According to PBE0-D3(BJ) on r²SCAN+rVV10 geometries, the reaction Si-Si + H2O → Si-OH + H-Si of one molecule with one Si-Si bond in H12Si108 model of a-Si:H with 10% H (lowest-lying among such bonds considered) (remark: barely checked against measurements; a learned potential made the glass; some cells of the glass have a lower form; probably about 0.2 eV too low, to judge by coupled cluster on molecules) has a TS energy (relative to the isolated molecule and bare glass) of 0.49 eV.
According to CCSD(T)//ωB97X-D3(BJ), the reaction CF3OCHF2(g) + e⁻ → CF3OCHF(g) + F⁻(g) (parent molecule: difluoromethyl trifluoromethyl ether) (remark: not checked against measurements) has a reaction threshold energy from thermochemistry at 0 K of 1.93 eV.
According to r²SCAN, an O vacancy in a stack of amorphous Al2O3 sandwiched between TaN(001) electrodes (in a-Al2O3, 7.1 Å from the outermost atomic plane of the electrode at interface 1, coordinated by 3 Al, 8.0×10¹³ cm⁻²) (remark: one site in one model; unstable Bader basins) has a Bader electron transfer from the defect to the electrode of -0.01.
According to r²SCAN, an In atom (neighbours O at 2.03, 2.03, 2.15 and 2.24 Å; nearest metal Zn at 3.01 Å; 2.07 Å from the defect) at an O vacancy (charge +1; the missing O was bonded to 1 In, 1 Ga and 1 Zn; nearest metals Ga at 1.7 Å, Zn at 2.0 Å, In at 2.1 Å, In at 3.3 Å and Zn at 3.4 Å) in amorphous 2:1:2 indium-gallium-zinc oxide (remark: not checked against measurements; a learned potential made the glass; the structure isn't a minimum in HSE06; this method's Ga and In couplings were 30 to 70% too small in two measured radicals; the isotropic part lacks core polarization; this form is never the stable one in HSE06) has a ¹¹⁵In Fermi contact hyperfine coupling of 161 MHz, a ¹¹⁵In A-tensor principal value (smallest by absolute value) of 130 MHz, a principal value of A(¹¹⁵In) with the second-largest magnitude of 133 MHz and a ¹¹⁵In hyperfine interaction along the principal axis of strongest coupling of 219 MHz.
According to transition-state theory on rev-vdW-DF2//r²SCAN+rVV10, MoCl5 adsorbed on a full inhibitor layer of (dimethylamino)trimethylsilane (bound by SiMe3(NMe2) + H* → SiC3H9* + C2H7N; 2.5 per nm²), less one molecule per cell, on amorphous HfO2 with 6.7 OH per 100 Å² of surface (simulation cell cross-section 1.19 nm²) (remark: not checked against measurements; one patch of a glass that a learned potential made; with estimated vibrations) has a molecular desorption activation energy from the local Arrhenius slope at 400 °C of 1.76 eV, a log10[k_des,mol (s⁻¹)] at 250 °C of 2.1, a log10[k_des,mol (s⁻¹)] at 400 °C of 5.9 and a log10[k_des,mol (s⁻¹)] at 550 °C of 8.3.
At the DD-RSH-CAM level, a Se-on-O substitution in t-O2Zr (remark: an unsure finite-size correction) shows a transition level ε(6+/2+) measured from the VBM of 3.00 eV and a transition level ε(6+/2+) measured down from the CBM of 3.67 eV.
According to DD-PBE0, nitrogen substituting for oxygen in amorphous gallium zinc oxide with Ga:Zn = 1:5 (4-fold O site, pre-defect Zn–O distances 1.93/1.95/1.95/2.02 Å) (remark: a learned potential made the glass; not checked against measurements, and a related check on crystals missed; one site in one model) has an energy of the oxygen vacancy filling reaction with half a molecule of N2 (defect charge 0 unfilled and -1 filled, Fermi level at the conduction band minimum, negative if favoured) of -0.64 eV and an energy of the oxygen vacancy filling reaction with half a molecule of N2 (defect charge +2 unfilled and -1 filled, Fermi level at the conduction band minimum, negative if favoured) of -3.61 eV.
According to PBE0-D3(BJ)/SMD//B3LYP-D4, Si-C bond breaking by HF2⁻ in the water-solvated SiF3-CH3 cluster model of a low-permittivity organosilicate (microsolvated by 3 extra waters, 1 mol/L etchant, associative route) (remark: this method missed its lab check; the change with temperature is unreliable) has a common logarithm of the transition-state theory (TST) rate per bond per second in 1 molar etchant at 80 °C of -6.0.
According to r²SCAN-D4//ωB97X-D3(BJ), the post-reaction complex for the gas-phase ligand metathesis Ga(CH3)3 + BH3 → GaH(CH3)2 + BH2CH3 (total electron spin 0) (remark: not checked against measurements) has an enthalpy minus the summed enthalpies of the isolated reactants, all at 298 K of -157.3 kJ mol⁻¹.
At the r²SCAN + spin-orbit coupling level, Os2Sc in P6_3/mmc (remark: not checked against measurements) shows a SF, summed over both spins of 24.8 Å⁻², an average Fermi velocity of 3.00 ×10⁵ m/s and a density of states at the Fermi level of 0.962 states/(eV atom).
According to RPA+rSE@PBEsol//r²SCAN+rVV10, RuO4 adsorbate on a clean TiO2(101) substrate (anatase phase) (undissociated, 0.86 molecules/nm²) (remark: not checked against measurements) has an adsorbate binding energy Eb (more negative = stronger binding) of -0.94 eV.
According to optB88-vdW//rev-vdW-DF2, an adlayer of NO on Ru(10-15) (1.35 nm² cell) has a mean adsorption energy (per adsorbate, negative for favorable adsorption) at a surface density of 0.7 nm⁻² of -3.13 eV, a mean adsorption energy (per adsorbate, negative for favorable adsorption) at a surface density of 3.0 nm⁻² of -3.00 eV, a mean adsorption energy (per adsorbate, negative for favorable adsorption) at a surface density of 4.4 nm⁻² of -2.94 eV, a mean adsorption energy (per adsorbate, negative for favorable adsorption) at a surface density of 5.9 nm⁻² of -2.90 eV, a mean adsorption energy (per adsorbate, negative for favorable adsorption) at a surface density of 7.4 nm⁻² of -2.80 eV and a mean adsorption energy (per adsorbate, negative for favorable adsorption) at a surface density of 8.9 nm⁻² of -2.76 eV.